Calculated properties

orthorhombic ordered NaAl₀.₅In₀.₅H₄ [#38]
functional: PBEsol
formation energy per atom: -0.05 eV atom⁻¹

InAsSSe3 [P1]
functional: r2SCAN
remark: without LO-TO splitting
highest-frequency Γ mode without LO–TO splitting: 389 cm⁻¹

In2Ga2AlAs5 [Imm2]
functional: r2SCAN
harmonic average of the effective mass of holes over crystal directions: 0.120 m_0

cristobalite-type AlPO₄ [#82]
functional: PBEsol
frequency of the lowest Γ-point optical mode (negative values denote imaginary frequencies): 112.8 cm⁻¹

rhombohedral AlCo₂La [#166], constrained to the LaPd₂Al lattice
functional: PBEsol
remark: without LO-TO splitting
highest-frequency Γ mode without LO–TO splitting: 309 cm⁻¹

monoclinic ordered MgSe₀.₁₂₅S₀.₁₂₅Te₀.₇₅ [#6]
functional: SCAN+rVV10
mixing energy relative to Mg₄STe₃ and Mg₄SeTe₃ in the Pmn21 structure: 0.711 meV/atom

rhombohedral In₅PBi₂Sb₂ [#160]
functional: r2SCAN
formation energy per atom: -0.15 eV atom⁻¹

triclinic TiZrHfTe₃S₃ [#1]
functional: HSE06+D3(BJ)
volume: 24.3 A^3/atom

rhombohedral ordered W₀.₅Mo₀.₅S₂ [#160]
functional: r²SCAN+rVV10
formation energy per atom: -1.03 eV atom⁻¹

FrOsF6 [R-3]
functional: HSE06
magnetic moment per atom: 0.38 μB per atom

orthorhombic SnBaO₃ [#62]
functional: LDA
remark: doubtful: it includes the strain energy of another functional's geometry
formation energy per atom: -2.44 eV atom⁻¹

monoclinic ordered Ba₀.₅Sr₀.₅Bi₅ [#12], [010], [100] shear strain component = +6.75%
functional: r2SCAN
remark: doubtful: it relaxed to a cell whose proportions differ from the given one's by over 8%; without LO-TO splitting
highest-frequency Γ mode without LO–TO splitting: 130 cm⁻¹

rhombohedral Ge₃Sn₆C [#160], at 1.5 gigapascals
functional: r2SCAN
volume: 26.8 A^3/atom

orthorhombic Ga₆P₂As₃Sb [#25]
functional: PBEsol
remark: without LO-TO splitting
highest-frequency Γ mode without LO–TO splitting: 360 cm⁻¹

Tl2YbCl4 [I4/mmm]
functional: rMS-RPBEl
volume: 34.1 A^3/atom

orthorhombic ordered TaSi₀.₅Ge₀.₅ [#38]
functional: optB88-vdW
remark: doubtful: it relaxed to a cell whose proportions differ from the given one's by over 8%
volume: 16.4 A^3/atom

orthorhombic SrAs [#71]
functional: r2SCAN
remark: doubtful: the gap is so narrow that the bands may be crossed or inverted
theoretical E_gap: 0.09 eV

HfTi3N4Br4 [Pm]
functional: r²SCAN+D3(BJ)
crystal density: 5.793 g cm⁻³
mean nearest-neighbor separation: 2.258 Å
lattice constant a: 6.016 Å
length of lattice vector b: 3.479 Å
unit-cell parameter c: 9.763 Å
β angle of the conventional unit cell: 101.8 deg

TaWAu8 [Cmmm]
functional: PBEsol
N(E) within ~0.2 eV of EF: 0.442 states/eV per atom
Voigt–Reuss–Hill shear modulus: 49.10 GPa
aggregate Young's modulus Y (VRH): 135.9 GPa
Poisson's ratio from the Hill-averaged bulk and shear moduli: 0.384
polycrystalline longitudinal sound velocity: 3.682 km/s
polycrystalline transverse sound velocity: 1.600 km/s

CsRbLi3I5 [Cm]
functional: LDA
theoretical E_gap: 3.81 eV

TiIr2Al [Fm-3m], on the lattice of TiCo2Al
functional: HSE06
N(E) within ~0.2 eV of EF: 0.694 states/eV per atom
mean magnitude of the group velocity on the Fermi surface: 3.945 10⁵ m/s

Cs2LiGaF6 [Fm-3m]
functional: MS2
remark: doubtful: it includes the strain energy of another functional's geometry
formation energy per atom: -2.71 eV atom⁻¹

orthorhombic Ga₂In₂LuN₅ [#44]
functional: HSE06
effective mass of electrons: 0.16 m_0

tetragonal ordered Mg₀.₄Cd₀.₄Zn₀.₂Se [#119]
functional: r2SCAN
theoretical E_gap: 1.87 eV